[PBE] CrTaC2 (P4/mmm, #123): lowest zone-center optical phonon frequency (negative if imaginary) = 162.3 cm^-1
[PBE] ordered Ga0.75Al0.25N (P3m1, #156), -2.25% uniaxial strain parallel to [0001]: lowest zone-center optical phonon frequency (negative if imaginary) = 110.1 cm^-1, average high-frequency dielectric constant = 5.473, n_∞ (orientational average) = 2.340, optical birefringence (extraordinary minus ordinary) = 0.013
[PET-MAD-S 1.6+D3(BJ) (machine-learned potential)] Mg3PSb (P3m1): lowest zone-center optical phonon frequency (negative if imaginary) = 122.2 cm^-1
[PET-MAD-S 1.6 (machine-learned potential)] SrCd2As2 (P-3m1, #164), +3% uniaxial strain parallel to [1-100]: lowest zone-center optical phonon frequency (negative if imaginary) = 59.55 cm^-1
[PBE] MgZnNF (P-6m2, #187), biaxial ε_∥ = -3%, (0001) plane: lowest zone-center optical phonon frequency (negative if imaginary) = 130.7 cm^-1
[MACE-MPA-0 (machine-learned potential)] SnSiO4 (P2): lowest zone-center optical phonon frequency (negative if imaginary) = 42.34 cm^-1
[SevenNet-0 (machine-learned potential)] Ti4CrN5 (Immm, #71): lowest zone-center optical phonon frequency (negative if imaginary) = 88.02 cm^-1
[PET-MAD-S 1.6 (machine-learned potential)] VNbCSi (R3m): lowest zone-center optical phonon frequency (negative if imaginary) = 189.0 cm^-1